DFT results

4H-carborundum, niobium atom occupying a silicon lattice site (Nb_Si), quasicubic silicon position in the 4H lattice, net charge -1, spin magnetic moment 2 μ_B
functional: PBEsol (partly with r2SCAN force constants) + T-matrix
remark: not checked against measurements; the defect's scattering is probably a little low; a charged defect's resonance can depend on the cell's size; leaves out scattering by the defect's spin or reorientation; rough, as its electronic state depends on the k-points; sensitive to a small gap between the defect's levels
lowest resonance frequency in phonon scattering from the phase shifts, including broad resonances: 3.7 THz